r2SCAN meta-GGA predicts that (111) cleavage through a layer of substitutional V on Ir sites in iridium (Fm-3m, #225) (Γ_V = 3.91 nm⁻² (1 per 4 primitive 2D cells), cell charge q = 0, cleaved between atomic planes spaced by 2.22 Å) has an unrelaxed separation energy at an opening displacement of 0.25 Å of 0.580 J m⁻², an unrelaxed separation energy at an opening displacement of 0.45 Å of 1.415 J m⁻², an unrelaxed separation energy at an opening displacement of 0.65 Å of 2.277 J m⁻², an unrelaxed separation energy at an opening displacement of 0.9 Å of 3.205 J m⁻², an unrelaxed separation energy at an opening displacement of 1.4 Å of 4.434 J m⁻² and an unrelaxed separation energy at an opening displacement of 2.2 Å of 5.222 J m⁻².
r2SCAN meta-GGA predicts that an unsupported (100) film with a thickness of 1.94 nm, made of iridium monosilicide (Pnma, #62) (21 atomic layers thick, terminated on each side by Si 1.00 Å above the next Ir plane before relaxation, current in the [010] direction at 300 K) (remark: not checked against measurements) has a ballistic conductance per unit width for a Fermi level shift of -0.2 eV of 15.4 G₀/nm, a ballistic conductance per unit width for a Fermi level shift of -0.1 eV of 16.3 G₀/nm, a ballistic conductance per unit width for a Fermi level shift of +0.1 eV of 14.6 G₀/nm and a ballistic conductance per unit width for a Fermi level shift of +0.2 eV of 14.3 G₀/nm.
DD-PBE0 on HSE06 geometries gives S_As-O_As in gallium arsenide (charge +1, spin 1/2, about Cs symmetry, nucleus: S with 4 Ga at 2.44 to 2.50 Å, part of the defect, 2.5 Å from the atom with the most spin) (remark: this charge is never the stable one) a ³³S nuclear quadrupole coupling constant of 2.57 MHz and a net spin within the atom's Voronoi cell of 0.060 electrons.
r2SCAN meta-GGA gives O vacancy with added N near the amorphous HfO2/amorphous InGa3Zn2O8 interface (distance from interface 1 into the amorphous InGa3Zn2O8: 1.4 Å) (remark: one site in one model; includes a wider rearrangement of the stack; not checked against measurements) a nitrogen binding energy (positive when bound, relative to the free atom) for a charge-conserving reaction at q = +1 of 3.97 eV and a nitrogen binding energy (positive when bound, relative to the free atom) for a charge-conserving reaction at q = 0 of 3.05 eV.
transition-state theory with Eckart tunneling on ωB97M-V//ωB97X-D3(BJ) gives the gas-phase addition Mo((CH3)3CN)2(N(CH3)2)2 + HCl → Mo((CH3)3CNH)((CH3)3CN)(N(CH3)2)2Cl (remark: not checked against measurements; overstated, as the saddle lies below the reactants; may be far slower at low pressure) a log₁₀[k_∞(100 °C)/(cm³ molec⁻¹ s⁻¹)] of -10.5, a log₁₀[k_∞(200 °C)/(cm³ molec⁻¹ s⁻¹)] of -11.3, a log₁₀[k_∞(300 °C)/(cm³ molec⁻¹ s⁻¹)] of -11.7 and a log₁₀[k_∞(400 °C)/(cm³ molec⁻¹ s⁻¹)] of -12.0.
rev-vdW-DF2 gives the band of the twist of SiH2 bonded to I and O (mixed with the rock of SiH2 bonded to I and O; one mode per cell) at the reacting site before the step O-SiH2I* + H2O → O-SiH2(OH)* + HI (earlier: SiH2I2 binds at O-H and loses I as HI) on α-cristobalite SiO2(101) with 4.9 single silanols per nm² (1.6 nm² cell) (remark: not checked against measurements) an absolute IR intensity A per cell (E-field perpendicular to the surface) of 8.1 km/mol.
HSE06 ΔSCF on r2SCAN geometries gives an O atom (neighbours Zn at 1.95 Å (which has 4 O), Ga at 2.07 Å (5 O), In at 2.21 Å (6 O), In at 2.29 Å (6 O); 3.53 Å from the defect) at an O vacancy holding one H (charge +1; as H on metal; the missing O was bonded to 2 Ga and 1 Zn; nearest metals Ga at 1.7 Å, Zn at 2.1 Å, Ga at 2.8 Å, Zn at 2.9 Å and In at 3.4 Å) in a-In–Ga–Zn–O with cation ratio In:Ga:Zn = 2:1:2 (remark: not checked against measurements; a learned potential made the glass; includes a lasting rearrangement of the glass; without the cell's charged background, about 0.2 eV higher per unit of positive charge) an O 1s core-level shift (CLS) from the mean O binding energy in the pristine film of 0.14 eV.
r2SCAN+rVV10 gives Ruddlesden-Popper-type Sr4Ti3O10 with tin substituting for 2 of the titanium atoms in 2 formula units (lowest arrangement found, stress-free, space group Cmce) (remark: not checked against measurements; the Ruddlesden-Popper cell can't hold tilts that may lower it; functionals give different space groups) an effective coordination number (ECoN) of Ti of 6, a maximum Ti displacement from the ideal position of 0.11 Å, an average Sn–ligand bond length of 2.036 Å, a shortest nearest-neighbour bond length at Sn sites of 2.019 Å, an effective coordination number (ECoN) of Sn of 6 and a maximum Sn displacement from the ideal position of 0.00 Å.
transition-state theory on r2SCAN+rVV10 predicts that the reaction B-N + HBr → B-Br + H-N of one molecule with one B-N bond in amorphous sp² network of BN (one representative bond, d(B–N) = 1.48 Å, forming ∠B–N–B = 105° and 108°, attacked B bound to 3 N, leaving N to 3 B) (remark: not checked against measurements; the glass is a bond-switching model; the highest of 3 saddles; rough, as the saddle's unstable mode wasn't resolved; no tunnelling or back reaction) has a log10(A/s⁻¹) at 25 °C (ZPE term included in A) of 11.0, a base-10 logarithm of the unimolecular rate constant in s⁻¹ for reaction of the pre-reactive complex at 400 °C of -5.6, a log10(r/s⁻¹) for the per-bond rate r at 400 °C and an equilibrium gas pressure of 1 bar of -13.5, a log10(A/s⁻¹) at 400 °C (ZPE term included in A) of 11.7, a base-10 logarithm of the unimolecular rate constant in s⁻¹ for reaction of the pre-reactive complex at 900 °C of 2.0 and a log10(r/s⁻¹) for the per-bond rate r at 900 °C and an equilibrium gas pressure of 1 bar of -5.6.
HSE06 ΔSCF on r2SCAN+rVV10 geometries predicts that a surface Ta atom (bonded to 6 O, and to O of the adsorbate; 3.7 Å below the adsorbate-free surface's top heavy atom) beside the adsorbed product of the step O-Hf(C5H5)(NMe2)2* + H2O → O-Hf(C5H5)(NMe2)(OH)* + HNMe2 (earlier: HfCp(NMe2)3 binds at O-H and loses NMe2 as HNMe2) on amorphous Ta2O5 with 4.7 OH per nm² (coverage 0.79 per nm²) (remark: its lab check passed, but had no case like this; one small patch, and a learned potential made the glass; the surface is metastable, as it has a lower form; the product may have lower forms; less sure for a transition metal in a compound) has a Ta 4f7/2 core-level shift with respect to the substrate line of -0.11 eV.
r2SCAN + harmonic transition-state theory gives an interfacial Ge dangling bond (Si₂Ge back-bonds) at SiO2 on unstrained Si0.75Ge0.25(001) (0.9 Å into the Si0.75Ge0.25 from interface 1, total charge +1, reaction: Ge-H → bare Ge + H in a nearby bond) (remark: one path at one site in one model; the products have a lower arrangement; only H's modes are counted; no tunnelling; the same calculation in HSE06 missed its lab check) a kinetic isotope effect on the reverse rate constant, k_H/k_D, at 125 °C of 2.0 and a kinetic isotope effect on the reverse rate constant, k_H/k_D, at 400 °C of 1.6.
optB86b-vdW gives monolayer ZrS2 on a polar monolayer of CuBiP2S6 (√3×√3 on 1×1 cells, rotated by 30°, the polar layer strained to fit, the polar layer's dipole away from ZrS2, which lies on its side without the Cu) (remark: not checked against measurements) an interlayer separation measured between the facing planes of atoms of 3.010 Å and a vacuum-to-vacuum electrostatic potential step (top minus bottom) of -0.364 V.
DFT (PBEsol) gives tungsten replacing niobium at the pure screw (1/2)⟨111⟩ dislocation in niobium (Im-3m, #229) (slip vector 1/2⟨111⟩, line sense along ⟨111⟩, one defect per 8.5 Å of dislocation length) (remark: the same calculation in r2SCAN missed its lab check in other metals; only the best place tried, as it's hardly bound or is repelled) a segregation energy to the dislocation, sign chosen so that positive means attraction of -0.02 eV.
rev-vdW-DF2 predicts that Al(N(CH3)2)Cl2 adsorbed on Al/Cu-terminated η2-CuAl(001) (axes b < c < a) has a longest Al-Cl bond length in the adsorbate of 2.33 Å.
RPBE predicts that Cu diffusion along the Σ7 (0001) twist grain boundary in hcp Ru (remark: the same calculation in r2SCAN missed its lab check) has a segregation energy relative to the most stable site in bulk Ru (negative = favourable) of -0.55 eV.
DD-RSH-CAM + a hydrogenic model with r2SCAN's band mass predicts that a Sb_S center in galena (lead sulfide) (Fm-3m, #225) (remark: spin-orbit coupling matters here, and is left out; this method missed its lab check) has a charge-state transition level (0/-) referenced to the VBM of 0.00 eV and a charge-state transition level (0/-) under the CBM of 0.59 eV.
HSE06 hybrid DFT predicts that V_Si-S_C in 4H-silicon carbide (P63mc, #186) (4H polytype, charge 0, spin 1, on the hexagonal site of C and the hexagonal site of Si, about Cs symmetry, nucleus: Si with 4 C at 1.82 to 1.92 Å, 3.69 Å from the atom with the most spin, mean of 2 alike) (remark: the isotropic part lacks core polarization) has an isotropic hyperfine interaction with the ²⁹Si nucleus of 10.4 MHz and an anisotropic ²⁹Si hyperfine constant b (A∥ = a + 2b) of -0.48 MHz.
HSE06 ΔSCF on r2SCAN+rVV10 geometries gives an I atom (bonded to Si, and to Ga of the surface; one of 2 alike) of intact adsorbed SiH2I2 on GaN(10-10) (clean surface) (coverage = 1.01/nm2) (remark: not checked against measurements; at best metastable, as a reacted form is lower) an I 3d5/2 core-level shift (CLS) from the line of I bound to Si in gas-phase SiH2I2 of -0.21 eV.
r2SCAN+rVV10//rev-vdW-DF2 predicts that solid La(C12H19)3 (C12H19 has SMILES Cc1c(C)c(C)[c-](C(C)C)c1C) (crystal of discrete molecules packed in C2/c, 4 f.u. in the primitive cell) (remark: the same calculation in rev-vdW-DF2 missed its lab check on differences between like compounds) has an electronic sublimation energy (no vibrational corrections) of 184.7 kJ mol⁻¹ and a sublimation enthalpy at 298 K, estimated as the static lattice energy magnitude minus 2RT of 179.7 kJ mol⁻¹.
PBEsol ΔSCF on r2SCAN+rVV10 geometries gives a surface Zn atom (bonded to 3 O, and to Cl of the adsorbate; level with the adsorbate-free surface's top heavy atom) beside reacted BCl3 (split into BCl2 (on O and Zn) and Cl (on Zn)) on unfunctionalized (10-10) face of ZnO in the wurtzite structure (coverage = 0.75/nm2) (remark: its lab check passed, but had no case like this; other products may be lower) a Zn 2p3/2 core-level shift with respect to the substrate line of 0.29 eV.
HISS gives C_Si-B_Si in β-silicon nitride (net magnetization 1 μB (q = 0), 0 μB (q = -1), metastable geometry for q = 0) (remark: the pair isn't bound at some charges) a mass-weighted structural difference ΔQ = (Σ m_i ΔR_i²)^½ between charge states 0 and -1 of 1.17 amu^½ Å and a largest atom displacement on changing charge state, 0/-1 of 0.13 Å.
r2SCAN+rVV10 predicts that a bilayer of HfSSe (S-Hf-Se from the bottom) on HfSSe (Se-Hf-S from the bottom) with its upper layer shifted 5/12 of the cell's long diagonal from AcB BcA stacking (sites lettered from the bottom, anions in capitals, AcB CaB is at 1/3) (remark: not checked against measurements) has an energy relative to AcB CaB stacking of 6.87 meV per unit cell, an interlayer separation measured between the facing planes of atoms of 3.139 Å and a potential step ΔV (upper minus lower vacuum) of -10.5 mV.
DD-PBE0 on HSE06 geometries predicts that a vacancy of Y next to interstitial H in cubic Y2O3 (Ia-3) (charge -1, spin 1/2, on the Y site with 6 O at a mean 2.28 Å, about C1 symmetry) (remark: this charge is never the stable one) has a net unpaired spin on all hydrogen atoms combined of 0.00 electrons, a net unpaired spin on all oxygen atoms combined of 1.02 electrons and a net unpaired spin on all yttrium atoms combined of -0.03 electrons.
HSE06-D3(BJ)//r2SCAN+rVV10 predicts that the reaction Zr(OH)2* + 2 F* → Zr vacancy + ZrF2(OH)2(g) at a top Zr atom (originally bonded to 6 F; already out on the surface, 6.4 Å from its lattice site) on fluorinated monoclinic ZrO2(-111) surface at a F coverage of 18.0 nm⁻² (reconstructed surface, 1.33 nm² cell) (remark: not checked against measurements; a state may be metastable; includes a rearrangement of the surface; the surface has many rebuilt forms, and lower ones may exist; the surface is metastable, as it has a lower form) has an E_des of the etch product of 3.03 eV.